| compound | symmetry | case | theory | result |
|---|---|---|---|---|
| Cu₂CrTe₄ | I-42m | - | r2SCAN+rVV10 | vibrational contribution to the free energy at 50 K 23 meV/atom; vibrational contribution to the free energy at 100 K 16 meV/atom; vibrational contribution to the free energy at 200 K -12 meV/atom; vibrational contribution to the free energy at 298 K -50 meV/atom; vibrational contribution to the free energy at 600 K -213 meV/atom; vibrational contribution to the free energy at 1000 K -487 meV/atom |
| Mg₂Pt | I4/mcm | - | DFT (r2SCAN) | average linear coefficient of thermal expansion (CTE) at 100 K 7.4 ×10⁻⁶ K⁻¹; average linear coefficient of thermal expansion (CTE) at 200 K 11.0 ×10⁻⁶ K⁻¹; average linear coefficient of thermal expansion (CTE) at room temperature 12.0 ×10⁻⁶ K⁻¹; average linear coefficient of thermal expansion (CTE) at 400 K 12.5 ×10⁻⁶ K⁻¹; average linear coefficient of thermal expansion (CTE) at 500 K 12.7 ×10⁻⁶ K⁻¹; average linear coefficient of thermal expansion (CTE) at 700 K 12.9 ×10⁻⁶ K⁻¹ |
| BaWTeO₅F₂ | P2₁/c | holes | r2SCAN+SOC | Seebeck coefficient α for a doping density of 1e+18/cm³ at 600 K 691 uV/K; Seebeck coefficient α for a doping density of 1e+19/cm³ at 600 K 493 uV/K; Seebeck coefficient α for a doping density of 1e+20/cm³ at 600 K 295 uV/K; Seebeck coefficient α for a doping density of 1e+21/cm³ at 600 K 104 uV/K |
| Zr₅Sn₃Se | P6₃/mcm | - | DFT (r2SCAN) | mean phonon frequency ⟨ω⟩ for Zr atoms 156 cm-1; mean phonon frequency ⟨ω⟩ for Sn atoms 135 cm-1; mean phonon frequency ⟨ω⟩ for Se atoms 173 cm-1 |
| Sr₂MgBi₂ | Cmc2₁ | - | HSE06+SOC | undoped Seebeck coefficient at room temperature -539 uV/K; undoped Seebeck coefficient at 600 K -247 uV/K; undoped Seebeck coefficient at 900 K -155 uV/K |
| FeTaTe₃ | P2₁/m | T = 600 K | r2SCAN+rVV10 | κL along a in a single 100 nm grain 0.52 W/m·K; κL along b in a single 100 nm grain 2.9 W/m·K; single-grain lattice thermal conductivity κl (c axis, 100 nm grain) 1.6 W/m·K |
| AlVAsO₆ | P4₂nm | - | r2SCAN+U and HSE06 | highest electromechanical coupling k² in the thickness-shear mode 0.3 %; highest transverse thin-film piezoelectric coefficient e31,f 0.44 C/m2; maximum energy harvesting figure of merit 1.1 GPa |
| RbNiCl3 | P63/mmc | - | r2SCAN+U and HSE06 | wavenumber of the most intense infrared band 194 cm-1; intensity of the strongest IR band 214 km/mol; sum of IR intensities 509 km/mol; highest polar longitudinal optical phonon frequency 281 cm-1 |
| spinel CoCr₂O₄ | - | - | r2SCAN+U | average on-site IFC (Co) 188 N/m; average on-site IFC (Cr) 393 N/m; average on-site IFC (O) 243 N/m |
| CaMgCoF₆ | P-31c | - | r2SCAN+U | formation energy from the elements -3.46 eV atom⁻¹ |
| beta-GaS | - | conduction electrons | HSE06+SOC | Seebeck coefficient α for a doping density of 1e+18/cm³ at 600 K -632 uV/K; Seebeck coefficient α for a doping density of 1e+19/cm³ at 600 K -434 uV/K; Seebeck coefficient α for a doping density of 1e+20/cm³ at 600 K -241 uV/K; Seebeck coefficient α for a doping density of 1e+21/cm³ at 600 K -83 uV/K |
| Zn2(SO3)(SO4) | P-1 | - | DFT (r2SCAN) | average on-site IFC (Zn) 146 N/m; average on-site IFC (S) 934 N/m; average on-site IFC (O) 327 N/m |